Computed values

BLYP predicts that WVO4 (No. 31) (remark: doubtful: it includes the strain energy of another functional's geometry) has a formation energy of -2.26 eV per atom.